{"formula": "V3ZnN", "sg": "R-3m, #166", "xc": "DFT (r2SCAN)", "highest magnetic moment on any atom [Bohr magnetons]": 1.02, "μ_0M_s [T]": 0.00, "absolute value of the spin polarization at EF [%]": 0.00, "energy gain of the FM state over the most stable alternative spin configuration [meV per magnetic atom]": -30}
{"formula": "Cu2GeO5", "sg": "Pm", "xc": "DFT (r2SCAN)", "remark": "the magnetic order is undecided", "highest magnetic moment on any atom [Bohr magnetons]": 0.60, "μ_0M_s [T]": 0.03, "absolute value of the spin polarization at EF [%]": 23}
{"formula": "Li2NiMo3N6", "sg": "P63/mcm", "xc": "DFT (r2SCAN)", "highest magnetic moment on any atom [Bohr magnetons]": 1.05, "μ_0M_s [T]": 0.00, "absolute value of the spin polarization at EF [%]": 0.00, "energy gain of the FM state over the most stable alternative spin configuration [meV per magnetic atom]": -23}
{"formula": "YCuFeO4", "sg": "P2/m", "xc": "r²SCAN+U", "highest magnetic moment on any atom [Bohr magnetons]": 3.84, "μ_0M_s [T]": 0.00, "energy gain of the FM state over the most stable alternative spin configuration [meV per magnetic atom]": -56}
{"formula": "CuO", "sg": "P4/mbm", "expt.": "CuO (C2/c): ordered moment = 0.6 μB (for Cu, approximate)", "xc": "DFT (r2SCAN)", "remark": "the magnetic order is undecided", "highest magnetic moment on any atom [Bohr magnetons]": 0.62, "μ_0M_s [T]": 0.28, "absolute value of the spin polarization at EF [%]": 29, "energy gain of the FM state over the most stable alternative spin configuration [meV per magnetic atom]": -38.8}
{"formula": "FeAlTiTe4", "sg": "P3m1, #156", "xc": "DFT (r2SCAN)", "highest magnetic moment on any atom [Bohr magnetons]": 3.35, "μ_0M_s [T]": 0.00, "absolute value of the spin polarization at EF [%]": 0.00, "energy gain of the FM state over the most stable alternative spin configuration [meV per magnetic atom]": -106}
{"formula": "Sr2La2Mn3AlSi4B12", "sg": "C2, #5", "xc": "DFT (r2SCAN)", "highest magnetic moment on any atom [Bohr magnetons]": 3.58, "μ_0M_s [T]": 0.00, "absolute value of the spin polarization at EF [%]": 0.00, "energy gain of the FM state over the most stable alternative spin configuration [meV per magnetic atom]": -102.9}
{"formula": "NbTe5", "sg": "Cmcm, #63", "xc": "r²SCAN+rVV10", "highest magnetic moment on any atom [Bohr magnetons]": 0.46, "μ_0M_s [T]": 0.00, "absolute value of the spin polarization at EF [%]": 0.00, "energy gain of the FM state over the most stable alternative spin configuration [meV per magnetic atom]": -8}
{"formula": "YCoIn2", "sg": "Pmma, #51", "xc": "DFT (r2SCAN)", "remark": "the magnetic order is undecided", "highest magnetic moment on any atom [Bohr magnetons]": 1.95, "μ_0M_s [T]": 0.24, "absolute value of the spin polarization at EF [%]": 5, "energy gain of the FM state over the most stable alternative spin configuration [meV per magnetic atom]": 1}
{"formula": "NbFe12Co3Be32", "sg": "I-4m2, #119", "xc": "DFT (r2SCAN)", "highest magnetic moment on any atom [Bohr magnetons]": 2.60, "μ_0M_s [T]": 0.88, "absolute value of the spin polarization at EF [%]": 19, "energy gain of the FM state over the most stable alternative spin configuration [meV per magnetic atom]": 111}
{"formula": "Ti3Mn4Al", "sg": "P4/mmm, #123", "xc": "DFT (r2SCAN)", "highest magnetic moment on any atom [Bohr magnetons]": 2.66, "μ_0M_s [T]": 0.64, "absolute value of the spin polarization at EF [%]": 51}
{"formula": "FeSn2Sb", "sg": "I41/acd", "xc": "DFT (r2SCAN)", "highest magnetic moment on any atom [Bohr magnetons]": 2.52, "μ_0M_s [T]": 0.00, "absolute value of the spin polarization at EF [%]": 0.00, "energy gain of the FM state over the most stable alternative spin configuration [meV per magnetic atom]": -26}
{"formula": "MgMoCo", "sg": "Pm, #6", "xc": "DFT (r2SCAN)", "remark": "the magnetic order is undecided", "highest magnetic moment on any atom [Bohr magnetons]": 1.98, "μ_0M_s [T]": 0.43, "absolute value of the spin polarization at EF [%]": 30, "energy gain of the FM state over the most stable alternative spin configuration [meV per magnetic atom]": 3}
{"formula": "V5S6", "sg": "P6322, #182", "xc": "DFT (r2SCAN)", "highest magnetic moment on any atom [Bohr magnetons]": 2.12, "μ_0M_s [T]": 0.07, "absolute value of the spin polarization at EF [%]": 92}
{"formula": "V3O7", "sg": "I4/mmm", "xc": "DFT (r2SCAN)", "remark": "the magnetic order is undecided", "highest magnetic moment on any atom [Bohr magnetons]": 0.82, "μ_0M_s [T]": 0.10, "absolute value of the spin polarization at EF [%]": 89, "energy gain of the FM state over the most stable alternative spin configuration [meV per magnetic atom]": 1}
{"formula": "Fe6Al9Ge", "sg": "P4mm, #99", "xc": "DFT (r2SCAN)", "highest magnetic moment on any atom [Bohr magnetons]": 1.21, "μ_0M_s [T]": 0.01, "absolute value of the spin polarization at EF [%]": 19, "energy gain of the FM state over the most stable alternative spin configuration [meV per magnetic atom]": -79}
{"formula": "MnTiVO4", "sg": "Imma", "xc": "r²SCAN+U", "remark": "the magnetic order is undecided", "highest magnetic moment on any atom [Bohr magnetons]": 4.01, "μ_0M_s [T]": 0.30, "absolute value of the spin polarization at EF [%]": 100, "energy gain of the FM state over the most stable alternative spin configuration [meV per magnetic atom]": -30}
{"formula": "VPd2", "sg": "Pnma", "xc": "DFT (r2SCAN)", "highest magnetic moment on any atom [Bohr magnetons]": 1.91, "μ_0M_s [T]": 0.00, "absolute value of the spin polarization at EF [%]": 0.00, "energy gain of the FM state over the most stable alternative spin configuration [meV per magnetic atom]": -82}
{"formula": "Ru2VO5", "sg": "Pm, #6", "xc": "r²SCAN+U", "highest magnetic moment on any atom [Bohr magnetons]": 1.16, "μ_0M_s [T]": 0.00, "absolute value of the spin polarization at EF [%]": 0.00}
{"formula": "Cs2Ag3ZrF12", "sg": "C2, #5", "xc": "DFT (r2SCAN)", "highest magnetic moment on any atom [Bohr magnetons]": 0.50, "μ_0M_s [T]": 0.00, "energy gain of the FM state over the most stable alternative spin configuration [meV per magnetic atom]": -61}
{"formula": "SrMg3In", "sg": "R3m, #160", "xc": "DFT (r2SCAN)", "highest magnetic moment on any atom [Bohr magnetons]": 0.33, "μ_0M_s [T]": 0.02, "absolute value of the spin polarization at EF [%]": 11}
{"formula": "CuMn(CO3)2", "sg": "C2/m, #12", "xc": "r²SCAN+U", "highest magnetic moment on any atom [Bohr magnetons]": 4.20, "μ_0M_s [T]": 0.40, "energy gain of the FM state over the most stable alternative spin configuration [meV per magnetic atom]": -50}
{"formula": "Sn2VO3(BO3)", "sg": "P21/c", "xc": "r²SCAN+rVV10", "remark": "the magnetic order is undecided", "highest magnetic moment on any atom [Bohr magnetons]": 1.41, "μ_0M_s [T]": 0.19, "absolute value of the spin polarization at EF [%]": 88, "energy gain of the FM state over the most stable alternative spin configuration [meV per magnetic atom]": 0.0}
{"formula": "Mg2Ga2Tc2O9", "sg": "P-3c1, #165", "xc": "DFT (r2SCAN)", "highest magnetic moment on any atom [Bohr magnetons]": 1.69, "μ_0M_s [T]": 0.00, "energy gain of the FM state over the most stable alternative spin configuration [meV per magnetic atom]": -69.1}